RPBE ΔSCF on r²SCAN+rVV10 geometries run on uncovered (110) face of tungsten, surface W atom (bonded to 10 W, and to O, C and W of the adsorbate; 0.2 Å above the adsorbate-free surface's top heavy atom) beside the adsorbed product of the step W(CO)6 → W(CO)5* + CO*, coverage = 0.88/nm2 (remark: its lab check passed, but had no case like this; the product may have lower forms) finished: W 4f7/2 XPS peak position on a Fermi-referenced binding-energy scale calibrated with one measured line = 31.42 eV, W 4f7/2 relative binding energy (substrate line set to zero) = 0.03 eV